[TASK] S on O's site near the interface of amorphous Al2O3 on monolayer MoS2, 1.0 Å into the amorphous Al2O3 from interface 1, at a site bonded to 3 Al (remark: one site in one model; shallow levels aren't counted; includes a wider rearrangement of the stack): stable charge with the Fermi level at the VBM of monolayer MoS2 = 2 e, stable charge with the Fermi level at the CBM of monolayer MoS2 = 0.00 e
[HSE06+D3(BJ)] O dangling bond (backed by two Hf) near the interface of amorphous HfO2 on monolayer MoS2, 1.2 Å into the amorphous HfO2 from interface 1 (remark: one site in one model; shallow levels aren't counted): stable charge with the Fermi level at the VBM of monolayer MoS2 = 0.00 e, stable charge with the Fermi level at the CBM of monolayer MoS2 = -1 e